{"formula": "MoF6 + bare TiN(111) (Ti-terminated) system", "case": "coverage 1.08 per nm², intact", "xc": "r2SCAN+rVV10", "remark": "the slab's magnetism is unchecked; the slab's magnetism is probably much exaggerated; at best metastable, as a reacted form is lower in r2SCAN+rVV10", "E_def,surf [eV]": 0.11, "distortion energy of the adsorbate, E_dist,ads [eV]": 2.71, "interaction energy of the deformed adsorbate and surface [eV]": -7.36, "nonlocal vdW term of the adsorption energy [eV]": -0.29}
{"formula": "MoO2Cl2 on clean IrO2(110)", "case": "coverage 0.83 per nm², intact", "xc": "r2SCAN+rVV10", "remark": "the thin slab distorts; at best metastable, as a reacted form is lower in r2SCAN+rVV10", "E_def,surf [eV]": 0.22, "distortion energy of the adsorbate, E_dist,ads [eV]": 0.21, "interaction energy of the deformed adsorbate and surface [eV]": -3.35, "nonlocal vdW term of the adsorption energy [eV]": -0.50, "zero-point energy change upon adsorption (ΔZPE) [eV]": 0.03, "highest-frequency harmonic mode of the adsorbate [cm^-1]": 870}
{"formula": "Ta(NMe2)5 adsorbed on fluorinated bixbyite In2O3(111), with 3.4 bridging F per nm²", "case": "coverage 0.56 per nm², intact", "xc": "r2SCAN+rVV10", "remark": "a bond of the surface opens", "E_def,surf [eV]": 1.41, "distortion energy of the adsorbate, E_dist,ads [eV]": 2.70, "interaction energy of the deformed adsorbate and surface [eV]": -6.21, "nonlocal vdW term of the adsorption energy [eV]": -1.10}
{"formula": "adsorbed CF2 on α-quartz SiO2(0001) carrying 9.7 F per square nanometre", "case": "coverage 0.70 per nm², intact", "xc": "r2SCAN+rVV10", "remark": "at best metastable, as a reacted form is lower in r2SCAN+rVV10", "E_def,surf [eV]": 0.03, "distortion energy of the adsorbate, E_dist,ads [eV]": 0.00, "interaction energy of the deformed adsorbate and surface [eV]": -0.28, "nonlocal vdW term of the adsorption energy [eV]": -0.12, "zero-point energy change upon adsorption (ΔZPE) [eV]": 0.03, "highest-frequency harmonic mode of the adsorbate [cm^-1]": 1236}
{"formula": "Hf(NMe2)4 adsorbed on AlN(10-10), with one OH on each top Al and one H on each top N", "case": "coverage 1.08 per nm², intact", "xc": "r2SCAN+rVV10", "remark": "the surface is metastable, as it has a lower form; at best metastable, as a reacted form is lower in r2SCAN+rVV10", "E_def,surf [eV]": 0.32, "distortion energy of the adsorbate, E_dist,ads [eV]": 0.56, "interaction energy of the deformed adsorbate and surface [eV]": -2.18, "nonlocal vdW term of the adsorption energy [eV]": -0.85}
{"formula": "tetrakis(dimethylamido)titanium on clean Cu(100)", "case": "coverage 0.99 per nm², intact", "xc": "r2SCAN+rVV10", "E_def,surf [eV]": 0.41, "distortion energy of the adsorbate, E_dist,ads [eV]": 1.30, "interaction energy of the deformed adsorbate and surface [eV]": -3.49, "nonlocal vdW term of the adsorption energy [eV]": -1.17}
{"formula": "BCl3 on clean diamond(100) with an (2×1) reconstruction of unbuckled dimers", "case": "coverage 0.99 per nm², intact", "xc": "r2SCAN+rVV10", "remark": "a lower magnetic state wasn't used; at best metastable, as a reacted form is lower in r2SCAN+rVV10", "E_def,surf [eV]": 0.00, "distortion energy of the adsorbate, E_dist,ads [eV]": 0.00, "interaction energy of the deformed adsorbate and surface [eV]": -0.42, "nonlocal vdW term of the adsorption energy [eV]": -0.32, "zero-point energy change upon adsorption (ΔZPE) [eV]": 0.01, "highest-frequency harmonic mode of the adsorbate [cm^-1]": 952}